First-principles data

Q: What does r2SCAN meta-GGA give for an In atom (neighbours O at 2.05, 2.09, 2.36 and 2.43 Å; H at 1.69 Å; nearest metal Ga at 3.12 Å; 1.69 Å from the defect) at an O vacancy holding two H (charge 0; as two H on metals; the missing O was bonded to 2 In and 1 Ga; nearest metals In at 2.0 Å, Ga at 2.0 Å, In at 2.9 Å, Ga at 3.6 Å and Ga at 3.9 Å) in amorphous InGaZnO4 (remark: such values missed their lab check, which had only other elements; a learned potential made the glass; includes a lasting rearrangement of the glass)?
A: The ¹¹⁵In nuclear quadrupole coupling constant (C_Q) is -570 MHz and the quadrupolar asymmetry is 0.53.